DFT results

crystal	space group	method	result
HfCoAl	#189	DFT (r2SCAN)	ħω_p (intraband, unscreened) 2.62 eV; lowest bare plasma energy over all polarisations 2.14 eV; ħω of the lowest plasmon 17.58 eV; solar absorptance αs (opaque) 46 %; visible light transmittance of a 10 nm film 15 %; spectral width of the hyperbolic regime 0.00 eV
CuGa5	P21/m	DFT (r2SCAN)	ħω_p (intraband, unscreened) 6.46 eV; lowest bare plasma energy over all polarisations 5.41 eV; ħω of the lowest plasmon 14.04 eV; LSPR quality factor −ε′/ε″ (λ = 633 nm) 0.38; solar absorptance αs (opaque) 24 %; visible light transmittance of a 10 nm film 10 %
Ti2NbCu2Zn5	#127	DFT (r2SCAN)	ħω_p (intraband, unscreened) 2.20 eV; lowest bare plasma energy over all polarisations 2.10 eV; ħω of the lowest plasmon 14.66 eV; LSPR quality factor −ε′/ε″ (λ = 633 nm) 0.10; solar absorptance αs (opaque) 42 %; visible light transmittance of a 10 nm film 21 %
NiPdIn4	#140	DFT (r2SCAN)	ħω_p (intraband, unscreened) 5.93 eV; lowest bare plasma energy over all polarisations 5.13 eV; ħω of the lowest plasmon 12.28 eV; LSPR quality factor −ε′/ε″ (λ = 633 nm) 0.38; solar absorptance αs (opaque) 30 %; visible light transmittance of a 10 nm film 25 %
SrLa3In4	#123	DFT (r2SCAN)	ħω_p (intraband, unscreened) 3.39 eV; lowest bare plasma energy over all polarisations 3.29 eV; ħω of the lowest plasmon 10.31 eV; LSPR quality factor −ε′/ε″ (λ = 633 nm) 0.23; solar absorptance αs (opaque) 40 %; visible light transmittance of a 10 nm film 22 %
YZrFe8B2	P6/mmm	DFT (r2SCAN)	ħω_p (intraband, unscreened) 3.58 eV; lowest bare plasma energy over all polarisations 3.08 eV; ħω of the lowest plasmon 16.15 eV; LSPR quality factor −ε′/ε″ (λ = 633 nm) 0.03; solar absorptance αs (opaque) 40 %; visible light transmittance of a 10 nm film 21 %
Y2Rh3PdIn2	#156	DFT (r2SCAN)	ħω_p (intraband, unscreened) 3.81 eV; lowest bare plasma energy over all polarisations 3.06 eV; ħω of the lowest plasmon 12.02 eV; LSPR quality factor −ε′/ε″ (λ = 633 nm) 0.27; solar absorptance αs (opaque) 39 %; visible light transmittance of a 10 nm film 27 %
V2FeNi	#123	DFT (r2SCAN)	ħω_p (intraband, unscreened) 5.07 eV; lowest bare plasma energy over all polarisations 4.91 eV; ħω of the lowest plasmon 15.45 eV; solar absorptance αs (opaque) 40 %; visible light transmittance of a 10 nm film 22 %; spectral width of the hyperbolic regime 0.00 eV